Formula	Case	Functional	Remark	Minimum Hf(molecule)–H(inhibitor) distance [angstrom]	Precursor Hf height above the top non-hydrogen atom of the undisturbed layer [angstrom]	Q_Bader(adsorbate) [e]
bare Cu(111)	HfCl4 adsorbed on a full inhibitor layer of ethanol (bound by EtOH → C2H5O* + ½ H2; 4.7 per nm²), 1.48 nm² cell	r2SCAN+rVV10	-	3.22	3.3	0.00
bare W(110)	HfCl4 adsorbed on a full inhibitor layer of 1-hexyne (bound by BuCCH → C6H9* + ½ H2; 5.4 per nm²), 1.48 nm² cell	r2SCAN+rVV10	-	2.94	2.5	0.01
bare Co(0001)	HfCl4 adsorbed on a full inhibitor layer of ethanol (bound by EtOH → C2H5O* + ½ H2; 5.4 per nm²), 1.47 nm² cell	r2SCAN+rVV10	it binds more strongly between the inhibitors	2.73	3.2	-0.03
β-phase Si3N4(0001) covered by 6.0 OH and 6.0 NH per nm²	HfCl4 adsorbed on a full inhibitor layer of (dimethylamino)trimethylsilane (bound by SiMe3(NMe2) + H* → SiC3H9* + C2H7N; 2.0 per nm²), 1.50 nm² cell	r2SCAN+rVV10	the slab has a lower form	3.37	2.7	0.00
amorphous HfO2 with 6.7 OH/nm²	(cyclopentadienyl)tris(dimethylamido)hafnium adsorbed on a full inhibitor layer of (dimethylamino)trimethylsilane (bound by SiMe3(NMe2) + H* → SiC3H9* + C2H7N; 2.5 per nm²), less one molecule per cell,, 1.19 nm² cell	r2SCAN+rVV10	one patch of a glass that a learned potential made	3.14	-0.4	0.02
pristine Pt(111)	HfCl4 adsorbed on a full inhibitor layer of butanethiol (bound by BuSH → C4H9S* + ½ H2; 5.4 per nm²), 1.67 nm² cell	r2SCAN+rVV10	-	2.86	2.6	0.00